Simulation summary

compound & space group & system & functional & remark & 600 K Seebeck coefficient when doped to 1e+18 carriers per cubic centimeter [uV/K] & 600 K Seebeck coefficient when doped to 1e+19 carriers per cubic centimeter [uV/K] & 600 K Seebeck coefficient when doped to 1e+20 carriers per cubic centimeter [uV/K] & 600 K Seebeck coefficient when doped to 1e+21 carriers per cubic centimeter [uV/K] \\
\hline
BaO6SrZr2 & Cmmm & p-type carriers & HSE06 with spin–orbit coupling & - & 784 & 586 & 390 & 208 \\
CuPPtS2 & Cmc2_1 & electron transport & HSE06 with spin–orbit coupling & - & -665 & -476 & -290 & -133 \\
Ca2CrN3 & P-1 & electron transport & HSE06 with spin–orbit coupling & - & -694 & -496 & -302 & -133 \\
AlGaMgTe4 & I-4 & electron transport & r2SCAN with spin–orbit coupling & - & -461 & -267 & -109 & -67 \\
I3PbTl & Cmcm & electron transport & r2SCAN with spin–orbit coupling & - & -456 & -263 & -107 & -71 \\
Ni2O7Sc2 & Fd-3m & p-type carriers & r2SCAN+U with spin–orbit coupling & The undoped crystal's own electrons and holes change the coefficient by 10 μV/K or more up to 10¹⁹ per cm³ at 900 K, and the second set's often at heavier doping and lower temperature too. Those values hang on the gap, and on giving electrons and holes the same relaxation time. HSE06 gives these bands a gap of 1.99 eV & 770 & 574 & 376 & 186 \\
IK & Fm-3m & p-type carriers & HSE06 with spin–orbit coupling & - & 702 & 504 & 309 & 135 \\
CaAlSiN3 & P21 & holes & r2SCAN with spin–orbit coupling & - & 726 & 528 & 330 & 146 \\